We ran PET-OMat-S (machine-learned potential) on tetragonal Al1 Ge1 O8 Si1 Ta1 (I$\bar{4}$m2) (under biaxial strain of -0.5% in the (001) plane) and found that its total energy per atom referenced to zero strain is 0.640 meV per atom and its average in-plane stress (tensile positive) is -2.022 GPa.
When cubic LaAlO$_3$ (Pm$\bar{3}$m) (+2% biaxial strain in (001), no Poisson relaxation) is calculated with optB86b-vdW, the total energy per atom referenced to zero strain is 11.81 meV per atom and the average in-plane stress (tensile positive) is 8.647 GPa.
We ran SevenNet-l3i5 (machine-learned potential) on orthorhombic Al3 As2 Ga3 P4 (Pmm2) ([010] axis strained uniaxially by -1%) and found that its total energy per atom referenced to zero strain is 0.676 meV per atom and its longitudinal stress in uniaxial tension (+) or compression (−) is -1.001 GPa.
When V2SiN2S2 (P-6m2) (-2.4% biaxial strain in the (0001) plane, other dimensions held) is calculated with r²SCAN+rVV10, the total energy per atom referenced to zero strain is 24.92 meV per atom and the average in-plane stress (tensile positive) is -15.16 GPa.
When tetragonal C1 N1 Ti4 (I$\bar{4}$m2) ([100] axis strained uniaxially by +2%) is calculated with GFN1-xTB (tight binding), the total energy per atom referenced to zero strain is 2.634 meV per atom and the longitudinal stress in uniaxial tension (+) or compression (−) is 3.288 GPa.
We ran Tersoff (force field) on monoclinic Ge1 Si2 (C2/m) ([100] axis strained uniaxially by -3%) and found that its total energy per atom referenced to zero strain is 8.259 meV per atom and its longitudinal stress in uniaxial tension (+) or compression (−) is -4.142 GPa.
We ran PET-OMAD-S (machine-learned potential) on RbAlO2 (Fd-3m) (+0.8% biaxial strain in the (111) plane) and found that its total energy per atom referenced to zero strain is 1.345 meV per atom and its average in-plane stress (tensile positive) is 1.646 GPa.
We ran SevenNet-0 (machine-learned potential) on MnPtNi2 (Pmm2) (+1% biaxial strain in the (001) plane) (remark: doubtful: this method may have relaxed the cell to another structure than the given one) and found that its total energy per atom referenced to zero strain is -0.886 meV per atom and its average in-plane stress (tensile positive) is 1.690 GPa.
We ran PET-OMat-S+D3(BJ) (machine-learned potential) on 2H beta-GaSe (under biaxial strain of +1.6% in the (0001) plane) and found that its total energy per atom referenced to zero strain is 4.229 meV per atom and its average in-plane stress (tensile positive) is 1.670 GPa.
When Ga5P2As3 (I-4m2) (+1% uniaxial strain along [100]) is calculated with PET-OMAD-S+D3(BJ) (machine-learned potential), the total energy per atom referenced to zero strain is 0.730 meV per atom and the longitudinal stress in uniaxial tension (+) or compression (−) is 1.093 GPa.
We ran PET-MAD-S 1.6+D3(BJ) (machine-learned potential) on ZrCl4 (P2/c) (+1.2% shear strain between [001] and [010]) and found that its total energy per atom referenced to zero strain is 0.132 meV per atom and its shear stress is 0.131 GPa.
We ran Stillinger-Weber (force field) on Zn2SSe (P3m1) (-2.4% biaxial strain in the (0001) plane) and found that its total energy per atom referenced to zero strain is 11.82 meV per atom and its average in-plane stress (tensile positive) is -3.961 GPa.